[r2SCAN+rVV10] dicobalt hexacarbonyl tert-butylacetylene adsorbed on fluorinated monoclinic HfO2(-111), with 18.3 F per nm², coverage 0.76 per nm², intact (remark: the surface is metastable, as it has a lower form; a bond of the surface opens): closest bonding distance of adsorbate O to surface Hf = 2.42 Å, largest change in Co–C bond distance upon adsorption = -0.059 Å, largest change in C–O bond distance upon adsorption = 0.025 Å